Calculated properties

When the (100) surface of VGa3 (I4/mmm) (9.2 Å film) is calculated with hybrid DFT (HSE06), the E_vac − E_F is 4.51 eV. We ran r2SCAN+rVV10 on the (100) face of orthorhombic NiSn2 (Pnma, No. 62) (film thickness 10.1 Å) and found that its computed energy band gap is 0.00 eV. When monoclinic ordered Cd0.2Mg0.4Zn0.4O (C2, No. 5) is calculated with N12, the directionally averaged hole effective mass (harmonic mean) is 0.961 mₑ, the median energy of optical transitions is 7.786 eV and the CdZn4O5–CdMg4O5 mixing energy (I-4 endmembers as reference) is -5.177 meV/atom. When tetragonal Ag3SbO4 (P4122, No. 91) is calculated with DFT (r2SCAN) (remark: doubtful: the gap is so narrow that the bands may be inverted), the electron band mass is 0.39 mₑ. When the (001) face of perovskite NdScO3 (film thickness 11.1 Å) is calculated with DFT (PBEsol), the mean nearest-neighbour distance is 2.097 angstrom, the slab thickness d between the centres of the outermost atoms is 9.889 angstrom and the min. internuclear distance is 1.965 angstrom. When sodium substituting for hafnium (site 3 of 3) in triclinic Hf5Ti2C7 (P-1, No. 2) (1/10 substitution) is calculated with optB88-vdW, the average DOS within approximately ±0.4 eV of the Fermi level is 0.274 states/eV per atom. When trigonal ordered In0.5Ga0.5Se (P3m1, No. 156) is calculated with PBE0@PBE, the computed widest DOS gap near the Fermi level E_F is 1.644 eV and the computed gap between the highest occupied and lowest unoccupied levels is 1.644 eV. When a neutral H interstitial in La2Pt4GaAl3 (P-4m2) (40-atom cell, from the pure elements) is calculated with optB86b-vdW (remark: doubtful: it includes the strain energy of another functional's geometry), the E_f is 0.00 eV. We ran SOGGA on the (010) face of monoclinic HfTaNiSi2 (C2/m, No. 12) (film thickness 3.8 Å) (remark: doubtful: it includes the strain energy of another functional's geometry) and found that its surface energy γ is 2.70 J/m^2. We ran HISS on the (110) face of tetragonal Sc4WRu5 (P4/mmm, No. 123) (film thickness 8.9 Å) and found that its E_vac − E_F is 4.15 eV. When Ge substituting for Ga in Y2Co2Ga (C2/m) (1 in 6) is calculated with BEEF-vdW, the average DOS within approximately ±0.4 eV of the Fermi level is 0.971 states/eV per atom, the spin polarization around the Fermi energy is -17.22 % and the largest on-site spin moment is 0.589 μ_B. We ran hybrid DFT (HSE06) on rhodium substituting for magnesium in wurtzite MgTe (1/18 substitution) and found that its ΔE_sub is 2.70 eV. When the (100) face of tetragonal MgAgCu2 (I4/mmm, No. 139) (film thickness 9.6 Å) is calculated with r2SCAN+SOC (remark: doubtful: the k-mesh, or the interpolation on it, may be too coarse), the E_vac − E_F is 3.92 eV. When the (010) face of monoclinic BaAsF (C2/m, No. 12) (film thickness 4.5 Å) is calculated with rev-vdW-DF2, the computed energy band gap is 0.00 eV. When indium substituting for gallium (site 1 of 5) in trigonal ordered Ga0.625Al0.375P0.375As0.625 (P3m1, No. 156) (1/15 substitution) is calculated with r2SCAN+D3(BJ), the computed widest DOS gap near the Fermi level E_F is 1.373 eV and the computed gap between the highest occupied and lowest unoccupied levels is 1.373 eV. When V substituting for Mo (next to 2 Mo, 6 Si and 4 Ta) in TiMo2TaSi4 (Pmm2) (1 in 8) is calculated with optB88-vdW (remark: doubtful: it includes the strain energy of another functional's geometry), the ΔE_sub is -0.24 eV.